First-principles data

BEEF-vdW run on (100) BaZn₂Sb₂ surface (P4/nmm), 5.0 Å thick film (remark: doubtful) finished: electronic density of states near the Fermi level (within about 0.2 eV) = 0.389 states/eV per atom
r²SCAN run on AgInSe₂ (R3̄m), Si at the Ag position, sublattice concentration 1/7 (remark: doubtful: the cell isn't fully relaxed) finished: electronic density of states near the Fermi level (within about 0.4 eV) = 0.134 states/eV per atom
MGGAC run on NbSiSe (P4/nmm) finished: electronic density of states near the Fermi level (within about 0.4 eV) = 0.359 states/eV per atom
PET-OMat-S+D3(BJ) (machine-learned potential) run on Al3GaSe4TeS (Pm) finished: bulk elastic modulus = 27 GPa